DFT results

MS0 run on Pd5ZnSe in P4/mmm, no. 123, Se-site Cl (Cl_Se), substituted fraction x = 1/4 finished: D(E) averaged from about 0.4 eV below to about 0.4 eV above E_F = 0.424 states/eV per atom
LDA run on BaPdSiGe2 in I4mm, no. 107 (remark: doubtful: it includes the strain energy of another functional's geometry) finished: formation enthalpy = -0.61 eV/atom
LDA run on MnRuSe2 in P-4m2, no. 115, free-standing 2D crystal, 4-layer finished: D(E) averaged from about 0.2 eV below to about 0.2 eV above E_F = 0.566 states/eV per atom, spin polarization around the Fermi energy = -6.92 %, maximum local spin moment = 2.675 Bohr magnetons
r2SCAN run on Cd7HgS4Se4 in P1, no. 1 finished: a-axis length = 4.257 Å, unit cell dimension b = 8.136 Å, c-axis length = 13.21 Å